LiHfPtGa (space group F-43m) | LDA | electron effective mass: 1.84 electron masses
K4CdAs2 (space group R-3m), at 6 GPa | PBEsol | electron effective mass: 0.26 electron masses
tetragonal Li2Rb2SeTe (space group P4mm, no. 99) | MVS | electron effective mass: 0.33 electron masses
tetragonal Cd5SSe4 (space group I-4, no. 82) | PBEsol | electron effective mass: 0.06 electron masses
Zn2Ga3AlO8 (space group R-3m) | MGGAC | electron effective mass: 0.29 electron masses
half-Heusler TiIrAs (space group F-43m) | mBJ | electron effective mass: 0.64 electron masses
AgZnGaS3 (space group Cm) | r2SCAN | electron effective mass: 0.19 electron masses
tetragonal Cl2FrK2ORb (space group I4mm, no. 107) | r2SCAN | electron effective mass: 0.42 electron masses